First-principles data

At the optB88-vdW level, InB3N3As (Pmm2) shows a conduction-band effective mass of 0.57 m_0.